Simulation summary

The (11-20) surface of 3R-CaGe2 (space group R-3m) (9.9 Å film) was studied in rMS-RPBEl, where its work function equals 3.45 eV. Within r2SCAN+rVV10, a (001)-oriented Ni4ZrP2 surface (space group P42/mnm) (film 3.5 angstroms in thickness) is found to have a work function of 4.59 eV. Within HSEsol, the (010) surface of eta-AuSn4 (space group Ccce) (5.9 Å film) is found to have a work function of 3.83 eV. a (100)-oriented PtFe2Ta surface (space group I-4m2) (film 7.4 angstroms in thickness) was studied in DFT (PBEsol), where its work function equals 4.60 eV. a (010)-oriented AgSrBa2 surface (space group Pnma) (film 16.6 angstroms in thickness) was studied in MS-PBEl, where its work function equals 2.19 eV. Within r2SCAN+SOC, the (100) surface of LaBi3 (space group I4/mmm) (4.7 Å film) is found to have a work function of 3.54 eV. a (100)-oriented Ag2SrGeSi surface (space group I4mm) (film 6.6 angstroms in thickness) was studied in DFT (LDA), where its work function equals 4.09 eV. Within hybrid DFT (HSE06), a (100)-oriented RhNb2 surface (space group I4/mcm) (film 12.4 angstroms in thickness) is found to have a work function of 3.79 eV. Within vdW-DF, the (11-20) surface of CaScCu2Ga2 (space group P-3m1) (8.6 Å film) is found to have a work function of 3.56 eV. Within DFT (LDA), a (11-20)-oriented Ni3Si4 surface (space group R-3m) (film 9.0 angstroms in thickness) is found to have a work function of 5.09 eV. Within hybrid DFT (HSE06), a (100)-oriented MoHfGe surface (space group Pnma) (film 7.0 angstroms in thickness) is found to have a work function of 2.98 eV. Within DFT (LDA), a (010)-oriented Ge5Si3C2 surface (space group Imm2) (film 7.3 angstroms in thickness) is found to have a work function of 4.87 eV.